First-principles data

aqueous [Ce(H2PO2)(H2O)7]²⁺, dodecahedral, doublet, ligand bound by 1 O; ligand, in any protonation state: hypophosphite by B3LYP-D4/C-PCM with no outer waters => Ce–O bond distance to the ligand 2.427 Å, shortest Ce–Ow bond distance 2.565 Å, max. cerium–water bond length r(Ce–Ow) 2.630 Å